Simulation summary

- 3C-SiC, Ge replacing C: DD-RSH-CAM lowest thermodynamically stable charge state 0.00 e
- monoclinic HfO$_2$, Zr replacing Hf: r2SCAN with HSE06 band edges (remark: a charge may not be stable; a further charge may be stable) lowest thermodynamically stable charge state -2 e
- alpha-Ga$_2$O$_3$, Ni replacing Ga: HSE06 (remark: this method missed its lab check) lowest thermodynamically stable charge state -1 e
- α-Si$_3$N$_4$ (No. 159), vanadium replacing Si, substitutional on Wyckoff letter c (multiplicity 6), nitrogen coordination number 4, mean neighbour distance 1.74 Å: DD-RSH-CAM (remark: a charge may not be stable; the carriers may be the host's own; this method missed its lab check) lowest thermodynamically stable charge state -4 e
- bixbyite In$_2$O$_3$ (No. 206), Ru replacing In, Wyckoff 8a site, 6-fold coordinated by O, mean neighbour distance 2.18 Å: HSE06 lowest thermodynamically stable charge state 0.00 e
- In$_3$AlAs$_4$ (No. 215), Na replacing In, ordered alloy: DD-RSH-CAM (remark: a further charge may be stable) lowest thermodynamically stable charge state -2 e
- α-GeSe, N replacing Se: DD-RSH-CAM (remark: this method missed its lab check) lowest thermodynamically stable charge state -1 e
- bixbyite Y$_2$O$_3$, Ta replacing Y, 24d site, 6-fold O coordination, mean distance 2.28 Å: DD-RSH-CAM (remark: a charge may not be stable; the carriers may be the host's own) lowest thermodynamically stable charge state -2 e
- zinc-blende AlAs (F-43m), interstitial Cr: r2SCAN with HSE06 band edges (remark: a lower state may be missing; a further charge may be stable) lowest thermodynamically stable charge state 0.00 e
- monoclinic ZrO$_2$, Ba replacing Zr: DD-RSH-CAM lowest thermodynamically stable charge state -2 e
- wurtzite BeO, Ta replacing Be: DD-RSH-CAM (remark: a charge may not be stable) lowest thermodynamically stable charge state -5 e
- GeSi$_3$ (No. 115), F replacing Ge, ordered alloy: HSE06 (remark: a charge may not be stable; this method missed its lab check) lowest thermodynamically stable charge state -1 e